Simulation summary

* Ba1 O4 Rh2 in #11: DFT (r2SCAN) magnetic moment per atom 0.00 Bohr magnetons per atom
* B2 Gd1 Mo1 in #62: DFT (r2SCAN) magnetic moment per atom 1.81 Bohr magnetons per atom
* Fe1 H1 Mn2 O6 in #4: r²SCAN+U magnetic moment per atom 0.00 Bohr magnetons per atom
* VSi2 in I4/mmm: DFT (r2SCAN) magnetic moment per atom 0.00 Bohr magnetons per atom